DFT results

Compound, System, Functional, Remark, Shortest O–Hf bond length [angstrom], Longest O–Hf bond length [angstrom]
"aminated monoclinic HfO2(001) (bridging NH2: 3.8 nm⁻², bridging OH: 3.8 nm⁻²)", surface O atom (bonded to 3 Hf; 1.8 Å below the surface's top heavy atom; one of 4 alike), r²SCAN+rVV10, "the surface is metastable, as it has a lower form", 2.05, 2.22